Computed values

crystal, system, method, remark, result
HCHO on PF3/Rh(111) at a precoverage of 3.0 PF3/nm², lateral cell area: 1.01 nm², optB88-vdW//rev-vdW-DF2, the same calculation in rev-vdW-DF2 missed its lab check on clean surfaces, E_ads (negative if bound) -1.16 eV; coverage-induced change in adsorption energy from the clean surface (positive if weaker) -0.05 eV
CO2 adsorbed on Si-terminated tetragonal MoSi2(112) precovered with 12.1 O per nm², 1.24 nm² cell, optB88-vdW//rev-vdW-DF2, "the same calculation in rev-vdW-DF2 missed its lab check on clean surfaces; the surface itself rearranges; the layer rearranges into a higher form than its reference, and a lower one may exist; the layer has a lower arrangement that the search missed; may include a further rebuilding of the surface", E_ads (negative if bound) -0.23 eV; coverage-induced change in adsorption energy from the clean surface (positive if weaker) 0.60 eV
Al(Me-amd)I2 on the Al-terminated Ni2Al3(10-11) slab, "Me-amd: N,N'-dimethylacetamidinate", rev-vdW-DF2, "this method missed its lab check; an adsorbate has partly split; some starts fell apart, so it may be short-lived", "E_ads (negative if bound) -2.77 eV; ΔEf (vs. Al(s), CH4(g), NH3(g), HI(g), H2(g)) -1.58 eV"
"MoO2Cl2* on B-precovered Mo(321), 16.2 B nm⁻²", lateral cell area: 1.11 nm², optB88-vdW//rev-vdW-DF2, the same calculation in rev-vdW-DF2 missed its lab check on clean surfaces; it may split as it lands; the search may have missed a lower arrangement of the layer, E_ads (negative if bound) -3.46 eV
SiH3Cl adsorbed on Si-terminated tetragonal WSi2(112) precovered with 12.1 F per nm², 1.24 nm² cell, RPBE//rev-vdW-DF2, the same calculation in rev-vdW-DF2 missed its lab check on clean surfaces; the surface itself rearranges; an adsorbed state may be short-lived; the layer has a lower arrangement that the search missed; the search may have missed a lower arrangement of the layer; may include a further rebuilding of the surface, E_ads (negative if bound) 0.16 eV; coverage-induced change in adsorption energy from the clean surface (positive if weaker) 0.02 eV
Al(C2H5)2Cl adsorbed on Al/Cu-terminated η2-CuAl(001) (axes b < c < a), -, r2SCAN+rVV10//rev-vdW-DF2, the same calculation in rev-vdW-DF2 missed its lab check, "E_ads (negative if bound) -2.02 eV; formation energy referenced to solid Al and gas-phase CH4, HCl and H2 0.00 eV"
RuO4 adsorbed on Ru(0001) precovered with 5.9 CH3 per nm², 1.02 nm² cell, RPBE//rev-vdW-DF2, the same calculation in rev-vdW-DF2 missed its lab check on clean surfaces; an adsorbed state may be short-lived; it may split as it lands, E_ads (negative if bound) -1.49 eV
Ir(C2H4)2(acac) adsorbed on the (211) facet of iridium precovered with 7.7 NH per square nanometre, "1.82 nm² cell, acac: acetylacetonate", r2SCAN+rVV10//rev-vdW-DF2, the same calculation in rev-vdW-DF2 missed its lab check on clean surfaces, E_ads (negative if bound) -1.77 eV
atomic Cl adsorbed on Si-terminated NbSi2(10-12) precovered with 13.7 Si per nm², lateral cell area: 1.53 nm², RPBE//rev-vdW-DF2, the same calculation in rev-vdW-DF2 missed its lab check on clean surfaces; the surface itself rearranges; the layer has a lower arrangement that the search missed, E_ads (negative if bound) -3.37 eV; coverage-induced change in adsorption energy from the clean surface (positive if weaker) -0.14 eV
HF adsorbed on the Co/Si termination of CoSi2(110), -, rev-vdW-DF2, this method missed its lab check, E_ads (negative if bound) -0.22 eV
MeSH adsorbed on bare monoclinic HfO2(-111), "molecular adsorbate, areal density 0.76 nm⁻²", rev-vdW-DF2//r2SCAN+rVV10, "not checked against measurements; at best metastable, as a reacted form is lower in r2SCAN+rVV10", adsorption energy E_ads (negative = exothermic) -0.99 eV
CH4 adsorbed on the Al-terminated Al3Ta(110) surface pre-covered by 17.9 Ta nm⁻², lateral cell area: 1.4 nm², RPBE//rev-vdW-DF2, the same calculation in rev-vdW-DF2 missed its lab check on clean surfaces, E_ads (negative if bound) 0.03 eV
"Ru/Si-terminated CsCl-type RuSi(110) precovered with 7.2 Cl per nm², with SiHCl3 adsorbed", lateral cell area: 0.97 nm², rev-vdW-DF2, this method missed its lab check on clean surfaces, E_ads (negative if bound) -0.38 eV
"Ta(NMe2)5 adsorbed on Si(111), with one Cl on each top Si atom", "molecular adsorbate, areal density 0.87 nm⁻²", RPBE-D3//r2SCAN+rVV10, "not checked against measurements; the gap nearly closes, so it's sensitive to the cell and method", adsorption energy E_ads (negative = exothermic) -0.59 eV
"Hf(NEtMe)4 adsorbed on fluorinated bixbyite Y2O3(111), with 3.1 bridging F per nm²", "molecular adsorbate, areal density 0.52 nm⁻²", ωB97M-V//r2SCAN+rVV10, not checked against measurements, adsorption energy E_ads (negative = exothermic) -2.41 eV
"atomic I on Ni2Si(100) (δ phase, axes b < a < c, Ni-terminated) precovered with 13.4 Si per square nanometre", lateral cell area: 1.05 nm², optB88-vdW//rev-vdW-DF2, the same calculation in rev-vdW-DF2 missed its lab check on clean surfaces; the surface itself rearranges, E_ads (negative if bound) -2.78 eV; coverage-induced change in adsorption energy from the clean surface (positive if weaker) 0.29 eV